CaSeO4·2H2O in C2/c, holes; r²SCAN with spin–orbit coupling (remark: The holes are so heavy that they may hop rather than move in bands, which the calculation assumes); peak thermoelectric power factor per relaxation time at 300 K 10 ×10¹⁰ W/(m K² s); peak thermoelectric power factor per relaxation time at 600 K 10 ×10¹⁰ W/(m K² s); peak thermoelectric power factor per relaxation time at 900 K 10 ×10¹⁰ W/(m K² s)